First-principles data

1. TaMo<sub>3</sub>Ge<sub>4</sub>Si<sub>4</sub> [#6], Ga substituting for Si (next to 3 Ge, 3 Mo, 2 Si and 2 Ta), 1 out of 8: DFT (PBEsol) substitutional energy 0.90 eV
2. Ni<sub>3</sub>GeS<sub>2</sub>Se<sub>2</sub> [#5], Cu substituting for Ni (site 2 of 2), 1 out of 12: BEEF-vdW (remark: doubtful: it includes the strain energy of another functional's geometry) substitutional energy 0.03 eV